Simulation summary

Within G0W0@r2SCAN + r2SCAN relaxation energies, antimony replacing gallium (SbGa) in CuAu-ordered Ga0.5Al0.5As (an ordered alloy) (remark: not converged with the cell's size; not checked against measurements) is found to have a double donor level (2+/+) above Ev of 0.84 eV and a donor level (+/0) above Ev of 1.28 eV. amorphous indium zinc oxide (1:2 In:Zn) with one O replaced by N (at an O site originally bonded to Zn at 1.86 Å, Zn at 1.90 Å, Zn at 1.90 Å) was studied in hybrid DFT (HSE06) (remark: a learned potential made the glass; not checked against measurements, and a related check on crystals missed; one site in one model), where its transition level (+/-) above Ev equals 1.83 eV. Within HISS, a vacancy of Al in wurtzite AlN (space group P63mc) (net spin 2 μB at charge +1 and 3 μB at charge 0) (remark: may be a broken-symmetry spin state; this method missed its lab check) is found to have a donor level (+/0) above Ev of 1.67 eV and a donor ionization energy (+/0) of 4.94 eV. Within r2SCAN+rVV10 with HSE06 band edges + a hydrogenic model with r2SCAN's band mass, interstitial tantalum (Ta_i) in InAs (remark: a lower state may be missing; spin-orbit coupling matters here, and is left out; less sure for a partly filled d or f shell; this method missed its lab check) is found to have a triple donor level (3+/2+) above Ev of 0.40 eV, a triple donor level (3+/2+) below Ec of 0.03 eV, a double donor level (2+/+) above Ev of 0.41 eV, a double donor level (2+/+) below Ec of 0.01 eV, a donor level (+/0) above Ev of 0.42 eV and a donor ionization energy (+/0) of 0.00 eV. Iridium replacing hafnium (IrHf) in monoclinic HfO2 (space group P21/c) (net spin 0 μB at charge +1 and 1 μB at charge 0) was studied in DD-r2SCAN (remark: the spin is unsure), where its donor level (+/0) above Ev equals 1.91 eV and its donor ionization energy (+/0) equals 4.67 eV. Si on O's site in α-Ga2O3 (space group R-3c) was studied in r2SCAN with HSE06 band edges (remark: a charge may not be stable; the host's gap may be too narrow), where its transition level (2+/0) above Ev equals 4.03 eV, its transition level (2+/0) below Ec equals 0.61 eV, its transition level (0/2-) above Ev equals 4.64 eV and its transition level (0/2-) below Ec equals 0.00 eV. A vacancy–vacancy defect pair (VN–VSi) in beta-Si3N4 (in its lowest form at each charge) was studied in hybrid DFT (HSE06) (remark: not checked against measurements), where its transition level (-/3-) above Ev equals 2.42 eV, its linear pressure coefficient of ε(-1/-3) − E_VBM equals 20 meV/GPa and its pressure coefficient of the depth of the (-1/-3) charge transition level below the conduction band edge equals -6 meV/GPa. Within DD-RSH-CAM, interstitial N in 3C-SiC (space group F-43m) (remark: a lower state may be missing; a charge may not be stable; this method missed its lab check) is found to have an acceptor ionization energy (0/-) of 2.41 eV and an acceptor level (0/-) below Ec of 0.04 eV.